{"formula": "low-cristobalite SiO2 (101) facet terminated by single silanols at 4.9/nm²", "case": "adsorbed product of the step O-H* + Mn(MeCp)(CO)3 → O-Mn(CO)3* + MeCpH, at a coverage of 0.61/nm²", "xc": "r2SCAN on r2SCAN+rVV10 geometries", "remark": "the product may have lower forms", "shift of the vacuum level by the adsorbate (relative to the adsorbate-free surface) [eV]": 0.08}